[r²SCAN] Ta4GeB3 (P6_3/mmc): electrons per atom (filled shells, Ta 5d) = 3.9, band centre from the Fermi level (filled shells, Ta 5d) = -3.35 eV, electrons per atom (filled shells, Ge 4s) = 1.4, band centre from the Fermi level (filled shells, Ge 4s) = -9.12 eV, electrons per atom (filled shells, Ge 4p) = 2.8, band centre from the Fermi level (filled shells, Ge 4p) = -3.44 eV
[r2SCAN+U] Ba2Mn3O8 (C2/m): electrons per atom (filled shells, Ba 5p) = 5.8, band centre from the valence band top (filled shells, Ba 5p) = -10.75 eV, electrons per atom (filled shells, Mn 3d) = 4.8, band centre from the valence band top (filled shells, Mn 3d) = -3.81 eV, electrons per atom (filled shells, O 2p) = 5.1, band centre from the valence band top (filled shells, O 2p) = -2.62 eV
[r²SCAN] RbCa2NpO6 (R3): electrons per atom (filled shells, O 2p) = 4.8, band centre from the valence band top (filled shells, O 2p) = -1.59 eV
[r²SCAN] RbPoO2(OH) (P-1): electrons per atom (filled shells, Rb 4p) = 6.0, band centre from the valence band top (filled shells, Rb 4p) = -9.24 eV, electrons per atom (filled shells, Po 6p) = 1.8, band centre from the valence band top (filled shells, Po 6p) = -3.79 eV, electrons per atom (filled shells, O 2p) = 5.0, band centre from the valence band top (filled shells, O 2p) = -2.08 eV
[r²SCAN] Ir2MnGa (P4/mmm): electrons per atom (filled shells, Ir 5d) = 8.1, band centre from the Fermi level (filled shells, Ir 5d) = -3.24 eV, electrons per atom (filled shells, Mn 3d) = 5.5, band centre from the Fermi level (filled shells, Mn 3d) = -3.00 eV, electrons per atom (filled shells, Ga 4s) = 1.1, band centre from the Fermi level (filled shells, Ga 4s) = -8.27 eV
[r2SCAN+U] Ho2CuB8O16 (Pbam): electrons per atom (filled shells, Ho 5d) = 1.1, band centre from the valence band top (filled shells, Ho 5d) = -3.68 eV, electrons per atom (filled shells, Cu 3d) = 9.2, band centre from the valence band top (filled shells, Cu 3d) = -2.89 eV, electrons per atom (filled shells, B 2p) = 1.1, band centre from the valence band top (filled shells, B 2p) = -5.63 eV
[r2SCAN+rVV10] C22H28MnN6O10S2 (P-1): electrons per atom (filled shells, C 2p) = 2.4, band centre from the valence band top (filled shells, C 2p) = -6.44 eV, electrons per atom (filled shells, O 2p) = 4.9, band centre from the valence band top (filled shells, O 2p) = -5.25 eV, electrons per atom (filled shells, S 3p) = 3.9, band centre from the valence band top (filled shells, S 3p) = -4.07 eV
[r²SCAN] CaInGa4 (P6/mmm): electrons per atom (filled shells, In 5s) = 1.1, band centre from the Fermi level (filled shells, In 5s) = -5.08 eV, electrons per atom (filled shells, In 5p) = 1.8, band centre from the Fermi level (filled shells, In 5p) = -4.63 eV, electrons per atom (filled shells, Ga 4s) = 1.2, band centre from the Fermi level (filled shells, Ga 4s) = -5.89 eV
[r²SCAN] Ba3Sr2InAl5 (P-6m2): electrons per atom (filled shells, Al 3p) = 2.6, band centre from the Fermi level (filled shells, Al 3p) = -2.21 eV
[r2SCAN+U+rVV10] Mn(N2H5)Cl3·2H2O (P21/c): electrons per atom (filled shells, O 2p) = 5.1, band centre from the valence band top (filled shells, O 2p) = -5.10 eV, electrons per atom (filled shells, Cl 3p) = 5.7, band centre from the valence band top (filled shells, Cl 3p) = -2.01 eV
[r²SCAN] Hf3Ga3Al2 (Cmcm): electrons per atom (filled shells, Hf 5d) = 3.1, band centre from the Fermi level (filled shells, Hf 5d) = -2.04 eV, electrons per atom (filled shells, Ga 4s) = 1.0, band centre from the Fermi level (filled shells, Ga 4s) = -7.37 eV, electrons per atom (filled shells, Ga 4p) = 2.4, band centre from the Fermi level (filled shells, Ga 4p) = -3.39 eV
[r²SCAN] Zr2MoB2 (P4/mbm): electrons per atom (filled shells, Zr 4d) = 2.9, band centre from the Fermi level (filled shells, Zr 4d) = -2.02 eV, electrons per atom (filled shells, Mo 4d) = 5.2, band centre from the Fermi level (filled shells, Mo 4d) = -1.54 eV, electrons per atom (filled shells, B 2p) = 2.5, band centre from the Fermi level (filled shells, B 2p) = -2.47 eV
[r2SCAN+rVV10] V2CTe2 (R-3m): electrons per atom (filled shells, V 3d) = 3.9, band centre from the Fermi level (filled shells, V 3d) = -2.53 eV, electrons per atom (filled shells, C 2p) = 3.4, band centre from the Fermi level (filled shells, C 2p) = -4.12 eV, electrons per atom (filled shells, Te 5s) = 1.8, band centre from the Fermi level (filled shells, Te 5s) = -11.64 eV
[r²SCAN] TbCuGe (P6_3mc): electrons per atom (filled shells, Ge 4p) = 3.4, band centre from the Fermi level (filled shells, Ge 4p) = -2.79 eV
[r²SCAN] HfCrZn11 (C2/m): electrons per atom (filled shells, Hf 5d) = 3.8, band centre from the Fermi level (filled shells, Hf 5d) = -2.07 eV, electrons per atom (filled shells, Cr 3d) = 5.4, band centre from the Fermi level (filled shells, Cr 3d) = -2.09 eV, electrons per atom (filled shells, Zn 3d) = 10, band centre from the Fermi level (filled shells, Zn 3d) = -7.83 eV
[r2SCAN+U] MgNi(TeO3)2 (C2/c): electrons per atom (filled shells, Ni 3d) = 8.2, band centre from the valence band top (filled shells, Ni 3d) = -3.04 eV, electrons per atom (filled shells, Te 5s) = 1.4, band centre from the valence band top (filled shells, Te 5s) = -8.53 eV, electrons per atom (filled shells, Te 5p) = 1.9, band centre from the valence band top (filled shells, Te 5p) = -4.61 eV